At the DFT-PBEsol level, Hg3NBr3 (space group Pm) (fixed Hg3NI3 cell) shows a calculated band gap of 0.47 eV.
According to DFT (r2SCAN), Lu2RhNi3 (space group R-3m) has a density of 11.59 g/cm³, a mean distance to the nearest neighbour of 2.633 Å, a lattice constant a of 4.943 Å, a lattice constant c of 12.77 Å and a mean distance from the Rh site to its 6 nearest neighbours of 2.562 Å.
According to DFT-PBEsol, RbK2Cu3Cl6 (space group C2/m) has a volume of 36.7 Å³/atom.
At the DFT (r2SCAN) level, Ga2AlP3 (space group P3m1) ((0001) in-plane biaxial strain of +2%, no out-of-plane cell relaxation) shows a mean distance to the nearest neighbour of 2.379 Å, a shortest distance from Al to its first shell of neighbours of 2.380 Å and a longest distance from Al to its first shell of neighbours of 2.398 Å.